First-principles data

With r²SCAN+rVV10, we obtain for glassy Te$_{62}$Ga$_{26}$Ge$_{12}$ (remark: a learned potential made the glass; its conductivities tend to be high) a minimum thermal conductivity κ$_{min}$ at 300 K from the Cahill model of 0.28 W/m·K, a Cahill-Pohl lower limit to the thermal conductivity at high T of 0.28 W/m·K, a compressional wave velocity of 2.44 km/s and a transverse sound speed c$_T$ of 1.37 km/s.
Calculations on glassy SiO$_2$-B$_2$O$_3$-Al$_2$O$_3$ (molar ratio 67.5:20.5:11.9) with r²SCAN+rVV10 (remark: a learned potential made the glass) yield a minimum thermal conductivity κ$_{min}$ at 300 K from the Cahill model of 0.97 W/m·K, a Cahill-Pohl lower limit to the thermal conductivity at high T of 1.1 W/m·K, a compressional wave velocity of 5.37 km/s and a transverse sound speed c$_T$ of 3.14 km/s.
With r²SCAN+rVV10, we obtain for amorphous Ge8Se61S31 (remark: a learned potential made the glass; its conductivities tend to be high) a minimum thermal conductivity κ$_{min}$ at 300 K from the Cahill model of 0.25 W/m·K, a Cahill-Pohl lower limit to the thermal conductivity at high T of 0.26 W/m·K, a compressional wave velocity of 2.15 km/s and a transverse sound speed c$_T$ of 1.12 km/s.
Calculations on amorphous Hf37La31Al25Ba7 oxide with r²SCAN+rVV10 (remark: a learned potential made the glass) yield a minimum thermal conductivity κ$_{min}$ at 300 K from the Cahill model of 0.83 W/m·K, a Cahill-Pohl lower limit to the thermal conductivity at high T of 0.91 W/m·K, a compressional wave velocity of 4.70 km/s and a transverse sound speed c$_T$ of 2.40 km/s.
Calculations on glassy Si$_{0.79}$Al$_{0.12}$Zr$_{0.09}$O$_{0.5}$N$_{0.96}$ with r²SCAN+rVV10 (remark: a learned potential made the glass) yield a minimum thermal conductivity κ$_{min}$ at 300 K from the Cahill model of 1.4 W/m·K, a Cahill-Pohl lower limit to the thermal conductivity at high T of 2.0 W/m·K, a compressional wave velocity of 8.52 km/s and a transverse sound speed c$_T$ of 4.87 km/s.
With r²SCAN+rVV10, we obtain for amorphous Si62Sr32Al6 oxide (remark: a learned potential made the glass) a minimum thermal conductivity κ$_{min}$ at 300 K from the Cahill model of 0.90 W/m·K, a Cahill-Pohl lower limit to the thermal conductivity at high T of 1.0 W/m·K, a compressional wave velocity of 5.13 km/s and a transverse sound speed c$_T$ of 2.88 km/s.
With r²SCAN+rVV10, we obtain for glassy ZnO-GeO$_2$-WO$_3$-Al$_2$O$_3$ (molar ratio 51.3:28.7:17.4:2.6) (remark: a learned potential made the glass) a minimum thermal conductivity κ$_{min}$ at 300 K from the Cahill model of 0.80 W/m·K, a Cahill-Pohl lower limit to the thermal conductivity at high T of 0.86 W/m·K, a compressional wave velocity of 4.13 km/s and a transverse sound speed c$_T$ of 2.24 km/s.
With r²SCAN+rVV10, we obtain for glassy HfO$_2$-Y$_2$O$_3$-ZrO$_2$-MgO (molar ratio 65.2:8.7:17.4:8.7) (remark: a learned potential made the glass) a minimum thermal conductivity κ$_{min}$ at 300 K from the Cahill model of 0.94 W/m·K, a Cahill-Pohl lower limit to the thermal conductivity at high T of 1.0 W/m·K, a compressional wave velocity of 4.91 km/s and a transverse sound speed c$_T$ of 2.58 km/s.